DFT results

At the r2SCAN level, the (111) facet of cubic Hf₃Ag (Pm-3m) shows a surface energy per unit area of 1.7 J m⁻².

At the r²SCAN+U level, the (100) facet of monoclinic ZnFeOF₃ (P2₁/m) shows a surface energy per unit area of 0.5 J m⁻².

At the r2SCAN level, the (001) facet of tetragonal Sn₄S₅ (I4/m) shows a surface energy per unit area of 0.2 J m⁻².

At the r2SCAN level, the (100) surface of TiTaO4 (Cmmm) shows a surface energy per unit area of 1.0 J m⁻².

At the r2SCAN level, the (100) facet of tetragonal AgGaSnSiP₄ (I-4) shows a surface energy per unit area of 0.8 J m⁻².

According to r²SCAN+rVV10, the (11-20) surface of Cs8Ga27Sb19 (R3) (remark: may be polar) has a surface energy per unit area of 0.6 J m⁻².

At the r2SCAN level, the (111) facet of monoclinic Ca₂AlSbO₆ (P2₁/c) shows a surface energy per unit area of 1.6 J m⁻².

According to r²SCAN+rVV10, the (11-20) facet of rhombohedral LuCuZn₂Te₃Se (R3m) has a surface energy per unit area of 0.6 J m⁻².

At the r²SCAN+rVV10 level, the (10-10) facet of rhombohedral germylrubidium (RbGeH₃) (R3m) shows a surface energy per unit area of 0.1 J m⁻².

According to r²SCAN+rVV10, the (111) facet of monoclinic Ag₂Hg₂GaAsSe₆ (Cm) has a surface energy per unit area of 0.3 J m⁻².

At the r2SCAN level, the (011) facet of orthorhombic CdSe₂ (Pbca) shows a surface energy per unit area of 0.3 J m⁻².

According to r2SCAN, the (001) facet of tetragonal Be₇SiN₆ (P-4m2) has a surface energy per unit area of 1.9 J m⁻².

According to r2SCAN, the (0001) facet of trigonal Zr₂CH₂ (P-3m1) has a surface energy per unit area of 1.2 J m⁻².

At the r2SCAN level, the (112) facet of tetragonal TiFe₄Co₄ZnGa₂ (I-4m2) shows a surface energy per unit area of 2.1 J m⁻².

According to r2SCAN, the (011) facet of orthorhombic GaAlTiO₅ (Amm2) has a surface energy per unit area of 1.2 J m⁻².

According to r²SCAN+D4, the (0001) facet of trigonal AuSbTe₄ (P-3m1) has a surface energy per unit area of 0.2 J m⁻².

At the PBEsol level, the (110) facet of C15 ZrCr₂ (no spin) shows a surface energy per unit area of 2.9 J m⁻².

At the r2SCAN level, the (010) facet of monoclinic Ag₄AsPS₆ (Cm) shows a surface energy per unit area of 0.2 J m⁻².

At the r2SCAN level, the (10-11) facet of hexagonal ErWB₄ (P6/mmm) shows a surface energy per unit area of 2.3 J m⁻².

At the r2SCAN level, the (10-11) facet of rhombohedral strontium dithionate (SrS₂O₆) (R-3m) shows a surface energy per unit area of 0.1 J m⁻².

At the r2SCAN level, the (311) facet of Suzuki-type Li₆MgBr₈ (Fm-3m) shows a surface energy per unit area of 0.3 J m⁻².

According to r²SCAN+D3, the (0001) facet of hexagonal trifluorosulfonium tetrafluoroborate ((SF₃)(BF₄)) (P6₃mc) has a surface energy per unit area of 0.1 J m⁻².

At the r2SCAN level, the (11-20) facet of rhombohedral K₆CdTl₆Pb₆ (R-3) shows a surface energy per unit area of 0.2 J m⁻².

At the r2SCAN level, the (110) surface of Ca3ZnO (Pm-3m) shows a surface energy per unit area of 0.7 J m⁻².